DFT results

According to binary-encounter-Bethe (BEB) theory on Hartree-Fock orbitals with an ωB97M-V threshold, gaseous TeCl(OiPr) (name: chloro(isopropoxo)tellurium) (remark: not checked against measurements) has a σ_ion (total, electron impact, 10 eV) of 0.464 Å², a σ_ion (total, electron impact, 12 eV) of 1.01 Å², a σ_ion (total, electron impact, 15 eV) of 2.58 Å², a σ_ion (total, electron impact, 20 eV) of 6.30 Å², a σ_ion (total, electron impact, 30 eV) of 11.6 Å² and a σ_ion (total, electron impact, 50 eV) of 15.9 Å².
According to binary-encounter-Bethe (BEB) theory on Hartree-Fock orbitals with an ωB97M-V threshold, gaseous RuH(PF3) (name: hydrido(trifluorophosphine)ruthenium) (remark: not checked against measurements; Hartree-Fock's electronic state may differ from DFT's) has a σ_ion (total, electron impact, 10 eV) of 0.286 Å², a σ_ion (total, electron impact, 12 eV) of 0.906 Å², a σ_ion (total, electron impact, 15 eV) of 2.15 Å², a σ_ion (total, electron impact, 20 eV) of 4.08 Å², a σ_ion (total, electron impact, 30 eV) of 7.40 Å² and a σ_ion (total, electron impact, 50 eV) of 10.5 Å².
At the binary-encounter-Bethe (BEB) theory on Hartree-Fock orbitals with an ωB97M-V threshold level, gaseous MgCl(NHMe) (name: chloro(methylamido)magnesium) (remark: not checked against measurements) shows a σ_ion (total, electron impact, 10 eV) of 0.296 Å², a σ_ion (total, electron impact, 12 eV) of 0.673 Å², a σ_ion (total, electron impact, 15 eV) of 2.13 Å², a σ_ion (total, electron impact, 20 eV) of 4.83 Å², a σ_ion (total, electron impact, 30 eV) of 8.28 Å² and a σ_ion (total, electron impact, 50 eV) of 10.9 Å².
According to binary-encounter-Bethe (BEB) theory on Hartree-Fock orbitals with an ωB97M-V threshold, gaseous Hf(OMe)4(AsH3) (name: (arsine)tetramethoxohafnium) (remark: not checked against measurements; Hartree-Fock's electronic state may differ from DFT's) has a σ_ion (total, electron impact, 10 eV) of 0.107 Å², a σ_ion (total, electron impact, 12 eV) of 0.604 Å², a σ_ion (total, electron impact, 15 eV) of 2.84 Å², a σ_ion (total, electron impact, 20 eV) of 8.06 Å², a σ_ion (total, electron impact, 30 eV) of 16.3 Å² and a σ_ion (total, electron impact, 50 eV) of 23.6 Å².
According to binary-encounter-Bethe (BEB) theory on Hartree-Fock orbitals with an ωB97M-V threshold, gaseous Ga(hfac) (name: (hexafluoroacetylacetonato)gallium) (remark: not checked against measurements) has a σ_ion (total, electron impact, 10 eV) of 0.0104 Å², a σ_ion (total, electron impact, 12 eV) of 0.441 Å², a σ_ion (total, electron impact, 15 eV) of 1.24 Å², a σ_ion (total, electron impact, 20 eV) of 3.05 Å², a σ_ion (total, electron impact, 30 eV) of 7.99 Å² and a σ_ion (total, electron impact, 50 eV) of 13.9 Å².
At the binary-encounter-Bethe (BEB) theory on Hartree-Fock orbitals with an ωB97M-V threshold level, gaseous Sn(NH2)2 (name: diamidotin) (remark: not checked against measurements) shows a σ_ion (total, electron impact, 10 eV) of 0.258 Å², a σ_ion (total, electron impact, 12 eV) of 1.09 Å², a σ_ion (total, electron impact, 15 eV) of 2.40 Å², a σ_ion (total, electron impact, 20 eV) of 4.45 Å², a σ_ion (total, electron impact, 30 eV) of 7.16 Å² and a σ_ion (total, electron impact, 50 eV) of 9.14 Å².
At the binary-encounter-Bethe (BEB) theory on Hartree-Fock orbitals with an ωB97M-V threshold level, gaseous IrS3 (name: iridium trisulfide) (remark: not checked against measurements; its ionization threshold is unsure; Hartree-Fock's electronic state may differ from DFT's; spin-contaminated) shows a σ_ion (total, electron impact, 10 eV) of 0.140 Å², a σ_ion (total, electron impact, 12 eV) of 0.852 Å², a σ_ion (total, electron impact, 15 eV) of 2.89 Å², a σ_ion (total, electron impact, 20 eV) of 6.55 Å², a σ_ion (total, electron impact, 30 eV) of 11.1 Å² and a σ_ion (total, electron impact, 50 eV) of 14.4 Å².
At the binary-encounter-Bethe (BEB) theory on Hartree-Fock orbitals with an ωB97M-V threshold level, gaseous H2CS (name: thioformaldehyde) (remark: not checked against measurements) shows a σ_ion (total, electron impact, 10 eV) of 0.141 Å², a σ_ion (total, electron impact, 12 eV) of 0.618 Å², a σ_ion (total, electron impact, 15 eV) of 1.52 Å², a σ_ion (total, electron impact, 20 eV) of 2.96 Å², a σ_ion (total, electron impact, 30 eV) of 4.86 Å² and a σ_ion (total, electron impact, 50 eV) of 6.24 Å².
At the binary-encounter-Bethe (BEB) theory on Hartree-Fock orbitals with an ωB97M-V threshold level, gaseous MoCl4(PMe3) (name: tetrachloro(trimethylphosphine)molybdenum) (remark: not checked against measurements; Hartree-Fock's electronic state may differ from DFT's) shows a σ_ion (total, electron impact, 10 eV) of 0.384 Å², a σ_ion (total, electron impact, 12 eV) of 1.03 Å², a σ_ion (total, electron impact, 15 eV) of 3.52 Å², a σ_ion (total, electron impact, 20 eV) of 9.99 Å², a σ_ion (total, electron impact, 30 eV) of 19.1 Å² and a σ_ion (total, electron impact, 50 eV) of 26.5 Å².
According to binary-encounter-Bethe (BEB) theory on Hartree-Fock orbitals with an ωB97M-V threshold, gaseous AuMe3 (name: trimethylgold) (remark: not checked against measurements; Hartree-Fock's electronic state may differ from DFT's) has a σ_ion (total, electron impact, 10 eV) of 0.261 Å², a σ_ion (total, electron impact, 12 eV) of 0.700 Å², a σ_ion (total, electron impact, 15 eV) of 1.90 Å², a σ_ion (total, electron impact, 20 eV) of 5.18 Å², a σ_ion (total, electron impact, 30 eV) of 9.88 Å² and a σ_ion (total, electron impact, 50 eV) of 13.8 Å².
According to binary-encounter-Bethe (BEB) theory on Hartree-Fock orbitals with an ωB97M-V threshold, gaseous CrH2 (name: chromium dihydride) (remark: not checked against measurements; its ionization threshold is unsure; Hartree-Fock's electronic state may differ from DFT's) has a σ_ion (total, electron impact, 10 eV) of 0.270 Å², a σ_ion (total, electron impact, 12 eV) of 0.865 Å², a σ_ion (total, electron impact, 15 eV) of 1.83 Å², a σ_ion (total, electron impact, 20 eV) of 3.14 Å², a σ_ion (total, electron impact, 30 eV) of 4.51 Å² and a σ_ion (total, electron impact, 50 eV) of 5.28 Å².
According to binary-encounter-Bethe (BEB) theory on Hartree-Fock orbitals with an ωB97M-V threshold, gaseous TeHBr (name: bromohydridotellurium) (remark: not checked against measurements) has a σ_ion (total, electron impact, 10 eV) of 0.343 Å², a σ_ion (total, electron impact, 12 eV) of 1.01 Å², a σ_ion (total, electron impact, 15 eV) of 2.75 Å², a σ_ion (total, electron impact, 20 eV) of 5.27 Å², a σ_ion (total, electron impact, 30 eV) of 8.04 Å² and a σ_ion (total, electron impact, 50 eV) of 9.62 Å².
According to binary-encounter-Bethe (BEB) theory on Hartree-Fock orbitals with an ωB97M-V threshold, gaseous InI3 (name: indium triiodide) (remark: not checked against measurements) has a σ_ion (total, electron impact, 10 eV) of 0.0804 Å², a σ_ion (total, electron impact, 12 eV) of 1.71 Å², a σ_ion (total, electron impact, 15 eV) of 5.49 Å², a σ_ion (total, electron impact, 20 eV) of 10.4 Å², a σ_ion (total, electron impact, 30 eV) of 15.5 Å² and a σ_ion (total, electron impact, 50 eV) of 18.5 Å².
According to binary-encounter-Bethe (BEB) theory on Hartree-Fock orbitals with an ωB97M-V threshold, gaseous PCl2(NEt2) (name: dichloro(diethylamino)phosphine) (remark: not checked against measurements) has a σ_ion (total, electron impact, 10 eV) of 0.175 Å², a σ_ion (total, electron impact, 12 eV) of 0.729 Å², a σ_ion (total, electron impact, 15 eV) of 2.53 Å², a σ_ion (total, electron impact, 20 eV) of 7.28 Å², a σ_ion (total, electron impact, 30 eV) of 14.3 Å² and a σ_ion (total, electron impact, 50 eV) of 20.3 Å².
According to binary-encounter-Bethe (BEB) theory on Hartree-Fock orbitals with an ωB97M-V threshold, gaseous FeCl(CO)2 (name: dicarbonylchloroiron) (remark: not checked against measurements; Hartree-Fock's electronic state may differ from DFT's; a ground state's spin is unsure) has a σ_ion (total, electron impact, 10 eV) of 0.144 Å², a σ_ion (total, electron impact, 12 eV) of 0.400 Å², a σ_ion (total, electron impact, 15 eV) of 1.45 Å², a σ_ion (total, electron impact, 20 eV) of 3.27 Å², a σ_ion (total, electron impact, 30 eV) of 6.60 Å² and a σ_ion (total, electron impact, 50 eV) of 9.74 Å².
At the binary-encounter-Bethe (BEB) theory on Hartree-Fock orbitals with an ωB97M-V threshold level, gaseous Zr(tBu)Cl3 (name: (tert-butyl)trichlorozirconium) (remark: not checked against measurements; Hartree-Fock's electronic state may differ from DFT's) shows a σ_ion (total, electron impact, 10 eV) of 0.178 Å², a σ_ion (total, electron impact, 12 eV) of 0.508 Å², a σ_ion (total, electron impact, 15 eV) of 2.32 Å², a σ_ion (total, electron impact, 20 eV) of 7.76 Å², a σ_ion (total, electron impact, 30 eV) of 15.3 Å² and a σ_ion (total, electron impact, 50 eV) of 21.6 Å².
At the binary-encounter-Bethe (BEB) theory on Hartree-Fock orbitals with an ωB97M-V threshold level, gaseous Ta(NtBu)(NH2)3 (name: triamido(tert-butylimido)tantalum) (remark: not checked against measurements; Hartree-Fock's electronic state may differ from DFT's) shows a σ_ion (total, electron impact, 10 eV) of 0.537 Å², a σ_ion (total, electron impact, 12 eV) of 1.57 Å², a σ_ion (total, electron impact, 15 eV) of 3.94 Å², a σ_ion (total, electron impact, 20 eV) of 9.36 Å², a σ_ion (total, electron impact, 30 eV) of 17.2 Å² and a σ_ion (total, electron impact, 50 eV) of 23.8 Å².
According to binary-encounter-Bethe (BEB) theory on Hartree-Fock orbitals with an ωB97M-V threshold, gaseous GeOI (name: iodooxogermanium) (remark: not checked against measurements; its ionization threshold is unsure) has a σ_ion (total, electron impact, 10 eV) of 0.0475 Å², a σ_ion (total, electron impact, 12 eV) of 0.836 Å², a σ_ion (total, electron impact, 15 eV) of 2.39 Å², a σ_ion (total, electron impact, 20 eV) of 4.68 Å², a σ_ion (total, electron impact, 30 eV) of 7.42 Å² and a σ_ion (total, electron impact, 50 eV) of 9.17 Å².
At the binary-encounter-Bethe (BEB) theory on Hartree-Fock orbitals with an ωB97M-V threshold level, gaseous SnCl3(acac) (name: (acetylacetonato)trichlorotin) (remark: not checked against measurements) shows a σ_ion (total, electron impact, 10 eV) of 0.0445 Å², a σ_ion (total, electron impact, 12 eV) of 0.355 Å², a σ_ion (total, electron impact, 15 eV) of 2.54 Å², a σ_ion (total, electron impact, 20 eV) of 7.77 Å², a σ_ion (total, electron impact, 30 eV) of 15.9 Å² and a σ_ion (total, electron impact, 50 eV) of 23.0 Å².